| Crystal | Space group | Functional | Result | observed |
|---|---|---|---|---|
| MnGaAlSe4 | I-4 | r²SCAN+rVV10 shifted to the HSE06 gap | refractive index in the long-wavelength limit 2.44; optical dielectric constant 5.93; n at 589 nm 2.58; long-wavelength refractive-index anisotropy 0.010; birefringence Δn at 589 nm 0.012; reciprocal dispersive power 12 | - |
| monoclinic Na3RbSn2Zn2 | Pm, monoclinic | r²SCAN shifted to the HSE06 gap | refractive index in the long-wavelength limit 3.85; optical dielectric constant 14.8; n at 589 nm 4.07; long-wavelength refractive-index anisotropy 1.074; birefringence Δn at 589 nm 0.871; direct absorption onset at α = 1 μm⁻¹ 0.53 eV | - |
| Ag2NiMn2S6 | C2/m | r²SCAN shifted to the HSE06 gap | refractive index in the long-wavelength limit 3.63; optical dielectric constant 13.2; n at 589 nm 3.04; long-wavelength refractive-index anisotropy 0.837; birefringence Δn at 589 nm 1.545; direct absorption onset at α = 1 μm⁻¹ 1.16 eV | - |
| cubic NPSr3 | Pm-3m, cubic | r²SCAN+rVV10 shifted to the HSE06 gap | refractive index in the long-wavelength limit 2.60; optical dielectric constant 6.78; n at 589 nm 3.04; direct absorption onset at α = 1 μm⁻¹ 1.75 eV; calculated onset energy in excess of the band gap Eg 0.45 eV; direct absorption onset at α = 10 μm⁻¹ 2.37 eV | - |
| monoclinic C10H14O2 | P21, monoclinic | r²SCAN+rVV10 shifted to the HSE06 gap | refractive index in the long-wavelength limit 1.68; optical dielectric constant 2.82; n at 589 nm 1.71; long-wavelength refractive-index anisotropy 0.233; birefringence Δn at 589 nm 0.263; reciprocal dispersive power 29 | - |
| rhombohedral Be2BiBr8Cs | R-3, rhombohedral | r²SCAN+rVV10 shifted to the HSE06 gap | refractive index in the long-wavelength limit 2.03; optical dielectric constant 4.12; n at 589 nm 2.12; long-wavelength refractive-index anisotropy 0.021; birefringence Δn at 589 nm 0.031; reciprocal dispersive power 15 | - |
| orthorhombic FNbO4Zr | P2221, orthorhombic | r²SCAN shifted to the HSE06 gap | refractive index in the long-wavelength limit 2.01; optical dielectric constant 4.05; n at 589 nm 2.06; long-wavelength refractive-index anisotropy 0.128; birefringence Δn at 589 nm 0.143; reciprocal dispersive power 32 | - |
| rhombohedral Ba3CeCrS6 | R-3c, rhombohedral | r²SCAN+rVV10 shifted to the HSE06 gap | refractive index in the long-wavelength limit 2.24; optical dielectric constant 5.00; n at 589 nm 2.34; long-wavelength refractive-index anisotropy 0.130; birefringence Δn at 589 nm 0.189; direct absorption onset at α = 1 μm⁻¹ 2.42 eV | - |
| rhombohedral F6IrNi | R-3, rhombohedral | r²SCAN+U shifted to the HSE06 gap | refractive index in the long-wavelength limit 1.75; optical dielectric constant 3.07; n at 589 nm 1.93; long-wavelength refractive-index anisotropy 0.033; birefringence Δn at 589 nm 0.155; direct absorption onset at α = 1 μm⁻¹ 2.15 eV | - |
| trigonal At3CsRb2 | P-3m1, trigonal | r²SCAN shifted to the HSE06 gap with spin–orbit coupling | refractive index in the long-wavelength limit 1.81; optical dielectric constant 3.27; n at 589 nm 1.88; long-wavelength refractive-index anisotropy 0.002; birefringence Δn at 589 nm 0.003; reciprocal dispersive power 14 | - |
| orthorhombic MnO3Ti | Cmcm, orthorhombic | r²SCAN+U shifted to the HSE06 gap | refractive index in the long-wavelength limit 1.88; optical dielectric constant 3.52; n at 589 nm 1.93; long-wavelength refractive-index anisotropy 0.160; birefringence Δn at 589 nm 0.171; reciprocal dispersive power 25 | MnO3Ti (pyrophanite): refractive index = 2.48 (at 589 nm, single listed index); MnO3Ti (pyrophanite, R-3): size of the birefringence = 0.27 (at 589 nm) |
| Pr6N3S4Cl | Pnma | r²SCAN shifted to the HSE06 gap | refractive index in the long-wavelength limit 2.50; optical dielectric constant 6.26; n at 589 nm 2.74; long-wavelength refractive-index anisotropy 0.079; birefringence Δn at 589 nm 0.069; direct absorption onset at α = 1 μm⁻¹ 2.03 eV | - |
| rhombohedral O12P3TiV | R3c, rhombohedral | r²SCAN shifted to the HSE06 gap | refractive index in the long-wavelength limit 2.06; optical dielectric constant 4.23; n at 589 nm 2.27; long-wavelength refractive-index anisotropy 0.068; birefringence Δn at 589 nm 0.108; direct absorption onset at α = 1 μm⁻¹ 2.68 eV | - |
| triclinic Br8In2SnU | P-1, triclinic | r²SCAN+U shifted to the HSE06 gap | refractive index in the long-wavelength limit 2.05; optical dielectric constant 4.21; n at 589 nm 2.24; long-wavelength refractive-index anisotropy 0.153; birefringence Δn at 589 nm 0.340; direct absorption onset at α = 1 μm⁻¹ 2.09 eV | - |
| triclinic Mo2RuTe4 | P1, triclinic | r²SCAN+rVV10 shifted to the HSE06 gap | refractive index in the long-wavelength limit 4.65; optical dielectric constant 21.6; n at 589 nm 4.13; long-wavelength refractive-index anisotropy 0.411; birefringence Δn at 589 nm 0.394; direct absorption onset at α = 1 μm⁻¹ 0.70 eV | - |
| rhombohedral DyPb2S6U | R3, rhombohedral | r²SCAN+rVV10 shifted to the HSE06 gap | refractive index in the long-wavelength limit 2.70; optical dielectric constant 7.26; n at 589 nm 2.98; long-wavelength refractive-index anisotropy 0.095; birefringence Δn at 589 nm 0.138; direct absorption onset at α = 1 μm⁻¹ 2.48 eV | - |
| NbHSe2 | R3m | r²SCAN+rVV10 shifted to the HSE06 gap | refractive index in the long-wavelength limit 3.31; optical dielectric constant 10.9; n at 589 nm 3.75; long-wavelength refractive-index anisotropy 0.320; birefringence Δn at 589 nm 0.484; direct absorption onset at α = 1 μm⁻¹ 2.60 eV | - |
| monoclinic Na3O6Sc2Tc | C2/m, monoclinic | r²SCAN shifted to the HSE06 gap | refractive index in the long-wavelength limit 1.99; optical dielectric constant 3.97; n at 589 nm 2.06; long-wavelength refractive-index anisotropy 0.221; birefringence Δn at 589 nm 0.272; direct absorption onset at α = 1 μm⁻¹ 3.40 eV | - |
| orthorhombic AuBr2Cl2K2 | Fmmm, orthorhombic | r²SCAN+rVV10 shifted to the HSE06 gap | refractive index in the long-wavelength limit 2.08; optical dielectric constant 4.34; n at 589 nm 1.44; long-wavelength refractive-index anisotropy 0.623; birefringence Δn at 589 nm 0.578; direct absorption onset at α = 1 μm⁻¹ 1.57 eV | - |
| orthorhombic FeO9P3 | P212121, orthorhombic | r²SCAN+U shifted to the HSE06 gap | refractive index in the long-wavelength limit 1.69; optical dielectric constant 2.85; n at 589 nm 1.71; long-wavelength refractive-index anisotropy 0.008; birefringence Δn at 589 nm 0.010; reciprocal dispersive power 36 | - |
| tetragonal Cr2GdNaO8 | I-4m2, tetragonal | r²SCAN shifted to the HSE06 gap | refractive index in the long-wavelength limit 2.10; optical dielectric constant 4.41; n at 589 nm 2.19; long-wavelength refractive-index anisotropy 0.120; birefringence Δn at 589 nm 0.129; reciprocal dispersive power 16 | - |
| C13H13Br3O3 | P-1 | r²SCAN+rVV10 shifted to the HSE06 gap | refractive index in the long-wavelength limit 1.71; optical dielectric constant 2.92; n at 589 nm 1.73; long-wavelength refractive-index anisotropy 0.059; birefringence Δn at 589 nm 0.063; reciprocal dispersive power 44 | - |
| Ca12Co7FeO24 | P2 | r²SCAN+U shifted to the HSE06 gap | refractive index in the long-wavelength limit 2.12; optical dielectric constant 4.51; n at 589 nm 2.23; long-wavelength refractive-index anisotropy 0.216; birefringence Δn at 589 nm 0.294; direct absorption onset at α = 1 μm⁻¹ 2.78 eV | - |
| trigonal NaO6OsTe | P312, trigonal | r²SCAN shifted to the HSE06 gap | refractive index in the long-wavelength limit 2.16; optical dielectric constant 4.68; n at 589 nm 2.42; long-wavelength refractive-index anisotropy 0.464; birefringence Δn at 589 nm 0.814; direct absorption onset at α = 1 μm⁻¹ 2.25 eV | - |
| Na2CuAuF8 | P-1 | r²SCAN shifted to the HSE06 gap | refractive index in the long-wavelength limit 1.58; optical dielectric constant 2.51; n at 589 nm 1.61; long-wavelength refractive-index anisotropy 0.272; birefringence Δn at 589 nm 0.304; reciprocal dispersive power 26 | - |
| tetragonal PdS | - | r²SCAN shifted to the HSE06 gap | refractive index in the long-wavelength limit 3.89; optical dielectric constant 15.1; n at 589 nm 4.88; long-wavelength refractive-index anisotropy 0.231; birefringence Δn at 589 nm 0.793; direct absorption onset at α = 1 μm⁻¹ 1.07 eV | - |
| Cu2GaAlSe2S2 | C2 | r²SCAN shifted to the HSE06 gap | refractive index in the long-wavelength limit 2.57; optical dielectric constant 6.61; n at 589 nm 2.81; long-wavelength refractive-index anisotropy 0.011; birefringence Δn at 589 nm 0.037; direct absorption onset at α = 1 μm⁻¹ 2.28 eV | - |
| cubic MgSc2Te4 | Fd-3m, cubic | r²SCAN shifted to the HSE06 gap with spin–orbit coupling | refractive index in the long-wavelength limit 2.87; optical dielectric constant 8.25; n at 589 nm 3.63; direct absorption onset at α = 1 μm⁻¹ 1.57 eV; calculated onset energy in excess of the band gap Eg 0.73 eV; direct absorption onset at α = 10 μm⁻¹ 2.09 eV | - |
| YCuOTe | P4/nmm | r²SCAN shifted to the HSE06 gap | refractive index in the long-wavelength limit 2.80; optical dielectric constant 7.86; n at 589 nm 3.08; long-wavelength refractive-index anisotropy 0.033; birefringence Δn at 589 nm 0.072; direct absorption onset at α = 1 μm⁻¹ 2.77 eV | - |
| tetragonal Br5Cs2SeTa | I4mm, tetragonal | r²SCAN+rVV10 shifted to the HSE06 gap | refractive index in the long-wavelength limit 2.06; optical dielectric constant 4.24; n at 589 nm 2.18; long-wavelength refractive-index anisotropy 0.162; birefringence Δn at 589 nm 0.234; direct absorption onset at α = 1 μm⁻¹ 3.14 eV | - |
| Bi6O7Cl3F | Pnma | r²SCAN shifted to the HSE06 gap with spin–orbit coupling | refractive index in the long-wavelength limit 2.31; optical dielectric constant 5.35; n at 589 nm 2.41; long-wavelength refractive-index anisotropy 0.126; birefringence Δn at 589 nm 0.143; reciprocal dispersive power 17 | - |
| rhombohedral Ce2F4Se | R-3m, rhombohedral | r²SCAN+U shifted to the HSE06 gap | refractive index in the long-wavelength limit 1.94; optical dielectric constant 3.75; n at 589 nm 1.98; long-wavelength refractive-index anisotropy 0.011; birefringence Δn at 589 nm 0.012; reciprocal dispersive power 33 | - |